Computed values

With hybrid DFT (HSE06), we obtain for monoclinic Zn2SnCdTe4 (space group C2/m) (ε_biax = +3% in the (010) plane) a mean atomic volume of 27.4 Å³/atom.

Calculations on Na2AsInTe4 (space group P2/m) with DFT (r2SCAN) yield a lowest optical phonon frequency at Γ (imaginary shown as negative) of 18.36 1/cm.

Calculations on monoclinic HfO2 (under 2 GPa) with DFT (PBEsol) yield a calculated E_gap of 4.00 eV. Measurements on HfO2 (monoclinic, P21/c) at ambient pressure find a band gap of 5.7 eV.

With DFT (PBEsol), we obtain for tetragonal Al2CTe (space group P-4m2) a mean density of states in a window of roughly ±0.4 eV centred on E_F of 0.191 states/eV per atom and a max. Γ phonon freq. (computed cell) of 648.6 1/cm.

With PET-OMAD-S (machine-learned potential), we obtain for tetragonal IrRu2Ti3 (space group P4/mmm) (remark: without LO-TO splitting) a highest phonon wavenumber at q = 0 (without LO–TO splitting) of 334 1/cm.

Calculations on HfZrTi2Ni4Ge4 (space group Pm) (+3.38% shear strain between [010] and [001]) with hybrid DFT (HSE06) yield a calculated E_gap of 0.66 eV.

With hybrid DFT (HSE06), we obtain for tetragonal Ag4CoFePd6 (space group I4/mmm) (remark: not the ground state) a mean density of states in a window of roughly ±0.4 eV centred on E_F of 0.328 states/eV per atom, a near-E_F spin polarization of -29.39 %, a largest local spin magnetic moment μ_spin of 3.786 μB and a formation energy referenced to the P4/mmm phases of Pd3FeAg2 and Pd3CoAg2 of -34.23 meV per atom.

Calculations on monoclinic TlSeS (space group P2_1/c) with PET-OMat-S (machine-learned potential) yield a mean atomic volume of 30.7 Å³/atom.

With PBEsol+DMFT, we obtain for orthorhombic AuPd2 (space group Immm) a highest long-lived on-site d-electron moment in the paramagnetic (PM) phase of 0.093 μB, a largest instantaneous d-shell magnetic moment of 0.670 μB and a mass enhancement factor of 1.152.

With DFT (PBEsol), we obtain for rhombohedral GaInPSb (space group R3m) a mean atomic volume of 27.0 Å³/atom.

Calculations on rhombohedral AlYH6 (space group R-3m) with GAM yield a formation energy from the elements of 0.20 eV/atom.

With hybrid DFT (HSE06), we obtain for MgCdTe2 (space group R3m) a mean atomic volume of 34.5 Å³/atom.